First-principles data

Crystal	Case	Theory	Remark	Result
In2O3 with an amorphous structure	In atom (bonded to 5 O; 3.99 Å from the defect) at an O vacancy with one H 2.5 Å away (charge -1; as H on metal; the missing O was bonded to 3 In; the metals nearest to the vacant site are In at 1.7 Å, In at 2.0 Å, In at 2.5 Å, In at 3.3 Å and In at 4.0 Å)	r2SCAN	not checked against measurements; a learned potential made the glass; it may ionize in a larger cell; metals trap two of the electrons, and in HSE06 such forms are almost never as stable as charge +1; without the cell's charged background, about 0.2 eV higher per unit of positive charge; with the core hole its sign may differ	initial-state ΔBE(In 1s) vs. the In mean in the defect-free film -0.26 eV; initial-state ΔBE(In 1s) vs. the same atom without the defect -0.03 eV
amorphous In-Ga oxide (In:Ga = 2:1)	In atom (bonded to 5 O; 3.94 Å from the defect) at an O vacancy (charge +2; the missing O was bonded to 3 In; nearest metals In at 2.3 Å, In at 2.6 Å, Ga at 2.9 Å, In at 3.3 Å and Ga at 3.4 Å)	r2SCAN	not checked against measurements; a learned potential made the glass; without the cell's charged background, about 0.2 eV higher per unit of positive charge; with the core hole its sign may differ	initial-state ΔBE(In 1s) vs. the In mean in the defect-free film -0.33 eV; initial-state ΔBE(In 1s) vs. the same atom without the defect 0.11 eV
amorphous In-Zn oxide (In:Zn = 2:1)	In atom (bonded to 6 O; 3.79 Å from the defect) at an O vacancy (charge 0; the missing O was bonded to 4 In; nearest metals In at 2.0 Å, In at 2.0 Å, In at 2.5 Å, In at 2.6 Å and In at 3.3 Å)	r2SCAN	not checked against measurements; a learned potential made the glass; it may ionize in a larger cell; includes a lasting rearrangement of the glass; with the core hole its sign may differ	initial-state ΔBE(In 1s) vs. the In mean in the defect-free film 0.15 eV; initial-state ΔBE(In 1s) vs. the same atom without the defect 0.14 eV
amorphous phase of In-Ga-Zn-O with 5:1:3 cation stoichiometry	In atom (bonded to 5 O; 3.99 Å from the defect) (the higher in shift of 2 such) at an O vacancy holding two H (charge 0; as two H on metals; the missing O was bonded to 2 In and 2 Zn; nearest metals In at 2.1 Å, Zn at 2.3 Å, In at 2.4 Å, Zn at 2.6 Å and Zn at 3.7 Å)	r2SCAN	not checked against measurements; a learned potential made the glass; with the core hole its sign may differ	initial-state ΔBE(In 1s) vs. the In mean in the defect-free film 0.06 eV; initial-state ΔBE(In 1s) vs. the same atom without the defect -0.02 eV
amorphous In-Ga-Zn oxide (In:Ga:Zn = 10:1:1)	In atom (bonded to 6 O; 2.70 Å from the defect) at an O vacancy holding two H (charge +2; as one H on metal and a hydroxyl; the missing O was bonded to 2 Ga and 1 Zn; nearest metals Ga at 1.8 Å, Zn at 1.9 Å, Ga at 2.8 Å, Ga at 3.2 Å and In at 3.5 Å)	r2SCAN	not checked against measurements; a learned potential made the glass; without the cell's charged background, about 0.2 eV higher per unit of positive charge; with the core hole its sign may differ	initial-state ΔBE(In 1s) vs. the In mean in the defect-free film -0.05 eV; initial-state ΔBE(In 1s) vs. the same atom without the defect 0.20 eV
InGaZnO4 with an amorphous structure	In atom (bonded to 5 O; 3.46 Å from the defect) at an O vacancy with one H 2.2 Å away (charge -1; as H on metal; the missing O was bonded to 1 In, 1 Ga and 1 Zn; the metals nearest to the vacant site are In at 1.6 Å, Ga at 1.7 Å, Zn at 2.5 Å, Zn at 2.7 Å and Ga at 3.7 Å)	r2SCAN	not checked against measurements; a learned potential made the glass; metals trap two of the electrons, and in HSE06 such forms are almost never as stable as charge +1; without the cell's charged background, about 0.2 eV higher per unit of positive charge; with the core hole its sign may differ	initial-state ΔBE(In 1s) vs. the In mean in the defect-free film -0.07 eV; initial-state ΔBE(In 1s) vs. the same atom without the defect -0.03 eV
amorphous phase of In-Ga-Zn-O with 3:1:1 cation stoichiometry	In atom (bonded to 6 O; 3.93 Å from the defect) at an O vacancy holding one H (charge -1; as H on metal; the missing O was bonded to 2 In and 2 Zn; nearest metals Zn at 1.9 Å, In at 2.2 Å, In at 2.3 Å, Zn at 2.3 Å and Zn at 3.0 Å)	r2SCAN	not checked against measurements; a learned potential made the glass; it may ionize in a larger cell; metals trap two of the electrons, and in HSE06 such forms are almost never as stable as charge +1; without the cell's charged background, about 0.2 eV higher per unit of positive charge; with the core hole its sign may differ	initial-state ΔBE(In 1s) vs. the In mean in the defect-free film -0.09 eV; initial-state ΔBE(In 1s) vs. the same atom without the defect 0.00 eV
amorphous phase of In-Ga-Zn-O with 5:1:6 cation stoichiometry	In atom (bonded to 6 O; 3.04 Å from the defect) at interstitial H (charge -1; as a hydroxyl; nearest metals Zn at 2.3 Å, In at 2.5 Å, Ga at 2.8 Å, In at 3.0 Å and Zn at 3.2 Å)	r2SCAN	not checked against measurements; a learned potential made the glass; it may ionize in a larger cell; metals trap two of the electrons, and in HSE06 such forms are almost never as stable as charge +1; includes a lasting rearrangement of the glass; without the cell's charged background, about 0.2 eV higher per unit of positive charge; with the core hole its sign may differ	initial-state ΔBE(In 1s) vs. the In mean in the defect-free film 0.13 eV; initial-state ΔBE(In 1s) vs. the same atom without the defect 0.21 eV
amorphous phase of In-Ga-Zn-O with 3:2:1 cation stoichiometry	In atom (neighbours O at 2.04, 2.10, 2.21, 2.21 and 2.27 Å; nearest metal Ga at 3.01 Å), non-defective cell, melt-quench realization 7	r2SCAN	not checked against measurements; a learned potential made the glass	initial-state ΔBE(In 1s) vs. the In mean in the defect-free film 0.48 eV
amorphous ternary oxide containing indium and zinc in a mole ratio of 1 to 5	In atom (bonded to 5 O; 3.09 Å from the defect) at an O vacancy with one H 2.2 Å away (charge -1; as H on metal; the missing O was bonded to 4 Zn; the metals nearest to the vacant site are Zn at 1.6 Å, Zn at 1.6 Å, Zn at 1.9 Å, Zn at 2.3 Å and Zn at 3.4 Å)	r2SCAN	not checked against measurements; a learned potential made the glass; it may ionize in a larger cell; metals trap two of the electrons, and in HSE06 such forms are almost never as stable as charge +1; without the cell's charged background, about 0.2 eV higher per unit of positive charge; with the core hole its sign may differ	initial-state ΔBE(In 1s) vs. the In mean in the defect-free film -0.15 eV; initial-state ΔBE(In 1s) vs. the same atom without the defect -0.07 eV
amorphous ternary oxide containing indium and gallium in a mole ratio of 1 to 1	In atom (bonded to 5 O; 3.98 Å from the defect) at an O vacancy with one H 3.7 Å away (charge -1; as H on metal; the missing O was bonded to 1 In and 2 Ga; the metals nearest to the vacant site are In at 1.5 Å, In at 2.0 Å, In at 2.4 Å, In at 3.3 Å and Ga at 3.3 Å)	r2SCAN	not checked against measurements; a learned potential made the glass; it may ionize in a larger cell; metals trap two of the electrons, and in HSE06 such forms are almost never as stable as charge +1; without the cell's charged background, about 0.2 eV higher per unit of positive charge; with the core hole its sign may differ	initial-state ΔBE(In 1s) vs. the In mean in the defect-free film -0.18 eV; initial-state ΔBE(In 1s) vs. the same atom without the defect 0.12 eV
amorphous ternary oxide containing indium and zinc in a mole ratio of 5 to 1	In atom (bonded to 5 O; 2.00 Å from the defect) at an O vacancy (charge 0; the missing O was bonded to 3 In; nearest metals In at 1.6 Å, In at 1.7 Å, In at 2.0 Å and In at 3.8 Å)	r2SCAN	not checked against measurements; a learned potential made the glass; with the core hole its sign may differ	initial-state ΔBE(In 1s) vs. the In mean in the defect-free film 0.39 eV; initial-state ΔBE(In 1s) vs. the same atom without the defect 0.19 eV
amorphous In-Zn oxide (In:Zn = 1:2)	In atom (bonded to 6 O; 3.70 Å from the defect) at interstitial H (charge +1; as a hydroxyl; nearest metals In at 2.5 Å, In at 2.5 Å, In at 2.6 Å, In at 2.7 Å and In at 3.5 Å)	r2SCAN	not checked against measurements; a learned potential made the glass; includes a lasting rearrangement of the glass; without the cell's charged background, about 0.2 eV higher per unit of positive charge; with the core hole its sign may differ	initial-state ΔBE(In 1s) vs. the In mean in the defect-free film -0.07 eV; initial-state ΔBE(In 1s) vs. the same atom without the defect 0.12 eV
amorphous In-Ga-Zn oxide (In:Ga:Zn = 2:1:1)	In atom (neighbours O at 2.09, 2.12, 2.17 and 2.25 Å; H at 1.79 Å; nearest metal Ga at 2.90 Å; 1.79 Å from the defect) at an O vacancy holding one H (charge -1; as H on metal; the missing O was bonded to 1 In, 2 Ga and 1 Zn; nearest metals Ga at 1.6 Å, Ga at 1.6 Å, Zn at 2.1 Å, In at 2.1 Å and In at 3.7 Å)	r2SCAN	not checked against measurements; a learned potential made the glass; it may ionize in a larger cell; metals trap two of the electrons, and in HSE06 such forms are almost never as stable as charge +1; without the cell's charged background, about 0.2 eV higher per unit of positive charge; with the core hole its sign may differ	initial-state ΔBE(In 1s) vs. the In mean in the defect-free film 0.21 eV; initial-state ΔBE(In 1s) vs. the same atom without the defect -0.04 eV
amorphous phase of In-Ga-Zn-O with 1:1:2 cation stoichiometry	In atom (bonded to 6 O; 3.63 Å from the defect) at an O vacancy holding one H (charge +1; as H on metal; the missing O was bonded to 1 Ga and 2 Zn; nearest metals Ga at 1.9 Å, Zn at 1.9 Å, Zn at 2.5 Å, Ga at 3.3 Å and Zn at 3.4 Å)	r2SCAN	not checked against measurements; a learned potential made the glass; without the cell's charged background, about 0.2 eV higher per unit of positive charge; with the core hole its sign may differ	initial-state ΔBE(In 1s) vs. the In mean in the defect-free film -0.17 eV; initial-state ΔBE(In 1s) vs. the same atom without the defect 0.03 eV
amorphous ternary oxide containing indium and zinc in a mole ratio of 1 to 3	In atom (bonded to 5 O; 3.66 Å from the defect) at interstitial H (charge +1; as a hydroxyl; nearest metals Zn at 2.4 Å, Zn at 2.4 Å, Zn at 2.5 Å, Zn at 2.5 Å and In at 3.0 Å)	r2SCAN	not checked against measurements; a learned potential made the glass; includes a lasting rearrangement of the glass; without the cell's charged background, about 0.2 eV higher per unit of positive charge; with the core hole its sign may differ	initial-state ΔBE(In 1s) vs. the In mean in the defect-free film -0.01 eV; initial-state ΔBE(In 1s) vs. the same atom without the defect -0.23 eV